Task: estimate the SevenNet-0 (machine-learned potential) result for Fe-site Ru in Fe2B (I4/mcm) (sublattice concentration 1/16).
Answer: ΔE_sub 0.5 eV

Task: estimate the rVV10 result for a 2D sheet of PdTa2Te6 (C2/m) (1-layer).
Answer: theoretical energy band gap 0.0 eV

Q: What does M06-SX give for Cs-site Rb in Cs2RuCl6 (Fm-3m) (sublattice concentration 1/8)?
A: The theoretical highest occupied to lowest unoccupied eigenvalue gap is 2.157 eV, the total spin moment per cell is 8 Bohr magnetons and the largest single-site spin moment (m_max) is 1.702 Bohr magnetons.

Task: estimate the LDA result for KTi2F7 (Cmmm).
Answer: N(E) within ~0.4 eV of EF 0.405 states/eV per atom, spin polarisation in the vicinity of the Fermi level 91.25 % and largest single-site spin moment (m_max) 0.899 Bohr magnetons

Task: estimate the r²SCAN result for ordered Ti2Mo0.5W0.5P2 (P4/m).
Answer: mass density 7.017 g cm⁻³, mean nearest-neighbour distance 2.483 angstrom, lattice parameter a 6.398 angstrom, cell length c 3.440 angstrom, average distance from W to its 4 nearest neighbors 2.475 angstrom and average distance from Mo to its 4 nearest neighbors 2.469 angstrom

Q: What does PBEsol give for a slab model of the (10-10) surface of Ca2Au6Sb (with a thickness of about 11 Å, orientation given in the ordered crystal's own axes)?
A: The N(E) within ~0.2 eV of EF is 0.345 states/eV per atom.

Task: estimate the LAK result for neutral Al on the Ru site (14-fold site) in Ru3PtAl4 (R-3m) (vs. pure elements, 32 atoms/cell) (remark: doubtful: it includes the strain energy of another functional's geometry).
Answer: formation energy 1.0 eV

Q: What does r2SCAN+D3(BJ) give for a 2D sheet of ordered MoS1.5Te0.5 (C2/m) (1-layer)?
A: The directional harmonic mean hole mass ⟨1/mh*⟩⁻¹ is 3.486 m_e.

Task: estimate the SG4 result for Pb substituting for In (12-fold site) in CaZnIn5 (P4/mmm) (1 in 20) (remark: doubtful: it includes the strain energy of another functional's geometry).
Answer: ΔE_sub 0.0 eV

Q: What does PBEsol+D3(BJ) give for Ge5As (C2/m) (remark: doubtful: it includes the strain energy of another functional's geometry)?
A: The E_f is 0.1 eV/atom.

Q: What does HSE06 give for CaV2O6 (C2/m)?
A: The theoretical widest band gap in the vicinity of the Fermi level is 4.430 eV and the theoretical highest occupied to lowest unoccupied eigenvalue gap is 4.430 eV.

Task: estimate the LDA result for a (110)-oriented Na2LiCoH6 surface (Fm-3m) (d_slab = 7.4 Å).
Answer: ionization potential 4.3 eV